- amorphous SiO2 of ordinary density, built by bond switching, one triplet O2 molecule, at one cell's bottleneck, in a ring of 7 Si and 7 O atoms, centred 2.44 Å from the nearest atom of the undisturbed glass, closest contact O to O 2.51 Å, at the transition state: r²SCAN+rVV10 (remark: the glass is a bond-switching model; the search can miss sites where the gas takes an electron or reacts) total Bader charge of the molecule -0.03 e, integrated spin density on the molecule divided by the free-molecule value 0.98, molecular bond length d 1.225 Å, maximum atomic displacement of the glass 0.16 Å, strain energy of the glass network 0.09 eV